We ran r2SCAN meta-GGA on AlNb2TiC2 (P6_3/mmc, No. 194) (in the HfNb2AlC2 lattice) and found that its mean nearest-neighbour (NN) spacing is 2.318 Å and its average distance from the Ti site to its 6 nearest neighbors is 2.238 Å.

When AuH4WNTe4 (I-4, No. 82) (in the AgH4WNTe4 lattice) is calculated with HSE06+D3, the mean nearest-neighbour (NN) spacing is 1.873 Å and the average distance from the Au site to its 6 nearest neighbors is 2.846 Å.

We ran HSE06 hybrid DFT on Sc3Ag3Te2Se4 (C2/m) (+2.25% shear strain between [001] and [010]) and found that its mean nearest-neighbour (NN) spacing is 2.748 Å, its shortest center-to-vertex distance in the Se coordination polyhedron is 2.671 Å and its maximum first-shell Se–neighbour separation r_max is 3.031 Å.

When SnCd5Se4Te2 (Pmm2, No. 25) (in the Hg5SnSe4Te2 lattice) is calculated with r2SCAN meta-GGA, the mean nearest-neighbour (NN) spacing is 2.931 Å and the average distance from the Cd site to its 6 nearest neighbors is 2.994 Å.